Computed values

When OTi$_4$Zn$_2$ (No. 227) is calculated with DFT (r2SCAN), the density ρ is 5.84 g/cm^3, the ΔE vs. competing phases is 37 meV per atom, the cohesive energy is 4.47 eV per atom and the DOS at the Fermi level is 0.52 per eV per atom. Experimentally, AlCuO2 (R-3m) has a density of 5.104 g/cm³ (rhombohedral, X-ray). We ran r2SCAN+U on delafossite AlCuO$_2$ (No. 166) and found that its density ρ is 5.12 g/cm^3 and its ΔE vs. competing phases is -43 meV per atom. In the lab, AlCu (body-centered orthorhombic) shows a density of 5.13 g/cm³. When AlCu (No. 221) is calculated with DFT (r2SCAN), the density ρ is 5.84 g/cm^3, the ΔE vs. competing phases is 69 meV per atom, the cohesive energy is 3.92 eV per atom and the DOS at the Fermi level is 0.26 per eV per atom. When Ag2Nb3O7F3 (Cc) is calculated with r2SCAN+rVV10, the density ρ is 5.48 g/cm^3, the ΔE vs. competing phases is 16 meV per atom and the cohesive energy is 5.79 eV per atom. In experiments on B2Mo (phase not stated), the density is 7.8 g/cm³ and the cohesive energy is 446.1 kcal/mol, or 6.448 eV per atom (derived from the formation enthalpy). We ran DFT (r2SCAN) on B$_2$Mo (No. 194) and found that its density ρ is 6.83 g/cm^3, its ΔE vs. competing phases is 104 meV per atom, its cohesive energy is 6.33 eV per atom and its DOS at the Fermi level is 0.17 per eV per atom. We ran r2SCAN+rVV10 on MgZn3TeS3 (P3m1) and found that its density ρ is 4.14 g/cm^3, its ΔE vs. competing phases is 74 meV per atom and its cohesive energy is 3.30 eV per atom. When O$_{13}$Ti$_4$V$_2$ (No. 12) is calculated with r2SCAN+rVV10, the density ρ is 3.64 g/cm^3, the ΔE vs. competing phases is 40 meV per atom and the cohesive energy is 6.52 eV per atom. When CaHf$_2$N$_4$Zr (No. 166) is calculated with DFT (r2SCAN), the density ρ is 9.12 g/cm^3, the ΔE vs. competing phases is 10 meV per atom, the cohesive energy is 6.86 eV per atom and the DOS at the Fermi level is 0.10 per eV per atom. We ran DFT (r2SCAN) on Li3Ba4CuAs4 (P63/mmc) and found that its density ρ is 4.84 g/cm^3, its ΔE vs. competing phases is 14 meV per atom and its cohesive energy is 3.45 eV per atom. We ran DFT (r2SCAN) on Li$_{15}$MnNO$_7$ (No. 6) and found that its density ρ is 2.41 g/cm^3, its ΔE vs. competing phases is 161 meV per atom and its cohesive energy is 3.80 eV per atom. We ran DFT (r2SCAN) on GeLi$_2$O$_4$Sr (No. 152) and found that its density ρ is 4.14 g/cm^3, its ΔE vs. competing phases is -29 meV per atom and its cohesive energy is 4.96 eV per atom. When Ca2Mg7As3P3 (P31m) is calculated with DFT (r2SCAN), the density ρ is 2.90 g/cm^3, the ΔE vs. competing phases is 31 meV per atom and the cohesive energy is 3.34 eV per atom. When B$_9$In$_4$N$_{13}$ (No. 8) is calculated with DFT (r2SCAN), the density ρ is 4.04 g/cm^3, the ΔE vs. competing phases is 78 meV per atom and the cohesive energy is 5.81 eV per atom. We ran DFT (r2SCAN) on KNi$_2$P$_4$ (No. 139) and found that its density ρ is 3.91 g/cm^3, its ΔE vs. competing phases is 30 meV per atom, its cohesive energy is 3.87 eV per atom and its DOS at the Fermi level is 0.48 per eV per atom. When AgAlS2 (chalcopyrite, I-42d) is measured, the density is 3.94 g/cm³. When AgAlS$_2$ (No. 26) is calculated with r2SCAN+rVV10, the density ρ is 3.94 g/cm^3 and the cohesive energy is 4.15 eV per atom. We ran r2SCAN+rVV10 on EuSc22HfTe12S24 (Pmm2) and found that its density ρ is 3.99 g/cm^3, its ΔE vs. competing phases is 43 meV per atom and its cohesive energy is 5.34 eV per atom. We ran DFT (r2SCAN) on Rb2Mg2(SO4)3 (P213) and found that its density ρ is 3.36 g/cm^3, its ΔE vs. competing phases is -34 meV per atom and its cohesive energy is 4.65 eV per atom. We ran DFT (r2SCAN) on Al$_3$Be$_4$GaMg$_2$N$_8$ (No. 164) and found that its density ρ is 3.58 g/cm^3, its ΔE vs. competing phases is 91 meV per atom and its cohesive energy is 5.12 eV per atom. When AsF$_{10}$KNaSb (No. 1) is calculated with r2SCAN+rVV10, the density ρ is 3.40 g/cm^3, the ΔE vs. competing phases is 41 meV per atom and the cohesive energy is 3.86 eV per atom. We ran r2SCAN+rVV10 on Ge$_2$Na$_3$ScSe$_6$ (No. 163) and found that its density ρ is 4.10 g/cm^3, its ΔE vs. competing phases is -2 meV per atom and its cohesive energy is 3.78 eV per atom. When BaF$_7$Nb (No. 205) is calculated with DFT (PBEsol), the density ρ is 5.00 g/cm^3 and the ΔE vs. competing phases is -95 meV per atom. When In$_8$Mg (No. 139) is calculated with DFT (LDA), the density ρ is 7.28 g/cm^3, the ΔE vs. competing phases is 7 meV per atom and the DOS at the Fermi level is 0.34 per eV per atom. When Cu2Ga4O7 (C2/m) is calculated with r2SCAN+U+rVV10, the density ρ is 6.14 g/cm^3 and the ΔE vs. competing phases is 26 meV per atom. When Cs3RbLi3Te3 (P4/nmm) is calculated with r2SCAN+rVV10, the density ρ is 3.70 g/cm^3, the ΔE vs. competing phases is 27 meV per atom, the cohesive energy is 2.67 eV per atom and the DOS at the Fermi level is 0.12 per eV per atom. We ran r2SCAN+U on NiO$_8$P$_2$Ti (No. 146) and found that its density ρ is 3.44 g/cm^3 and its ΔE vs. competing phases is 23 meV per atom. When Li$_2$S$_4$SiZn (No. 7) is calculated with DFT (r2SCAN), the density ρ is 2.52 g/cm^3, the ΔE vs. competing phases is -26 meV per atom and the cohesive energy is 3.81 eV per atom. When BiCu2SbS4 (Cm) is calculated with r2SCAN+D4, the density ρ is 5.71 g/cm^3 and the ΔE vs. competing phases is 50 meV per atom. We ran DFT (r2SCAN) on AcAlN$_2$ (No. 14) and found that its density ρ is 7.47 g/cm^3, its ΔE vs. competing phases is 43 meV per atom and its cohesive energy is 5.64 eV per atom. When AgCs (No. 221) is calculated with r2SCAN+rVV10, the density ρ is 4.88 g/cm^3, the ΔE vs. competing phases is 139 meV per atom, the cohesive energy is 1.83 eV per atom and the DOS at the Fermi level is 0.03 per eV per atom. We ran DFT (r2SCAN) on FNa$_3$O$_{12}$Sb$_2$Te$_2$ (No. 8) and found that its density ρ is 4.88 g/cm^3, its ΔE vs. competing phases is 41 meV per atom and its cohesive energy is 3.96 eV per atom. We ran r2SCAN+rVV10 on AsBa$_2$ (No. 166) and found that its density ρ is 3.84 g/cm^3, its ΔE vs. competing phases is 60 meV per atom, its cohesive energy is 3.59 eV per atom and its DOS at the Fermi level is 0.26 per eV per atom. When Ca$_5$CdF$_6$O$_6$W (No. 1) is calculated with DFT (r2SCAN), the density ρ is 4.55 g/cm^3, the ΔE vs. competing phases is 59 meV per atom and the cohesive energy is 5.54 eV per atom.